crystal & space group & system & functional & remark & result \\
\hline
GaAlAsP & R3m & - & r2SCAN & - & volume per atom 21.6 Å^3/atom \\
Co$_3$FeGe & R3m & - & r2SCAN & the crystal is unstable & exothermicity of reaction with solid S 1.42 eV per S atom \\
Cu$_5$Pd$_3$ & Cmmm & - & r2SCAN & - & first-step mass gain due to S uptake 6.7 % \\
wurtzite-derived MoZn$_3$N$_4$ & - & - & r2SCAN & - & density 5.97 g/cm^3; energy relative to competing phases -128 meV atom⁻¹; E$_{coh}$ 4.01 eV per atom \\
Fe2MnGa & Immm & - & r2SCAN & - & volume per atom 12.8 Å^3/atom \\
antimony monoiodide (SbI) & C2/m & - & optB86b-vdW & - & density 5.43 g/cm^3; energy relative to competing phases 32 meV atom⁻¹ \\
α-cesium monoantimonide & P2$_1$2$_1$2$_1$ & - & diffusion Monte Carlo on cohesion (with LDA's fixed nodes) & - & E$_{coh}$ (DMC) 2.30 eV per atom \\
Ni$_8$BaAs$_4$ & I4/m & (101) slab, spin-paired calculation & r2SCAN & - & E$_{vac}$ − E$_F$ 3.64 eV \\
AlVCo$_2$ & Fm-3m & - & PBEsol+DMFT at 600 K with a fixed double counting, paramagnetic & - & paramagnetic DMFT band gap 0.0 eV; mass enhancement m*/m from DFT+DMFT 2.00; electronic specific heat coefficient γ per formula unit from dynamical mean-field theory 37.1 mJ/(mol K²); max. local √⟨m_z²⟩ (DMFT) 1.85 μ_B; maximum single-axis long-lived local moment of the paramagnetic phase from DMFT 0.60 μ_B \\
LiCaFeN2 & C2/m & - & r2SCAN & - & formation enthalpy -0.67 eV per atom \\
Ti$_4$CN & P2$_1$/c & (11-1) slab & r2SCAN & - & E$_{surf}$ 2.64 J/m² \\
Ca3AlAs3 & Pnma & - & r2SCAN & - & shear elastic modulus 33 GPa; Young's modulus (Y) 81 GPa \\
CrLaAsO & P4/nmm & - & r2SCAN & - & total magnetic moment per atom 0.00 μ_B/atom \\
BaLi$_2$SiTe$_4$ & I-42m & - & HSE06 & - & theoretical direct gap E$_g$^dir 1.36 eV; theoretical SOC-corrected band gap 1.33 eV \\
BeAlSiO$_5$H & P2$_1$/c & - & r²SCAN+rVV10 & - & theoretical band gap 6.31 eV \\
CaAgBi & P63mc & (10-11) surface & r2SCAN & - & E$_{surf}$ 0.70 J/m² \\
Ir$_2$Si & Pnma & - & r2SCAN & - & formation enthalpy -0.49 eV per atom \\
Al$_5$C$_3$N & P6$_3$mc & - & HSE06 & - & theoretical direct gap E$_g$^dir 2.45 eV \\
MgLiH$_3$ & R3c & - & r2SCAN & the crystal is unstable & H$_2$ release energy 0.75 eV per molecule \\
SnMg$_7$ & P-6m2 & - & r2SCAN & - & shear elastic modulus 17.1 GPa; Young's modulus (Y) 45.3 GPa \\
GaCdAgS$_3$ & Cm & - & r²SCAN+rVV10 & - & formation enthalpy -0.65 eV per atom \\
ZnMg$_4$Se$_5$ & R3m & - & r²SCANh & - & theoretical direct gap E$_g$^dir 3.13 eV; density 3.63 g/cm^3; energy relative to competing phases 14 meV atom⁻¹ \\
NiMn$_2$ & Pnma & - & r2SCAN & - & bulk modulus B$_0$ 114 GPa \\
Sn$_2$CdMgAs$_4$ & I-4 & - & r²SCAN+rVV10 & - & density 5.06 g/cm^3; energy relative to competing phases 0 meV atom⁻¹; E$_{coh}$ 3.08 eV per atom \\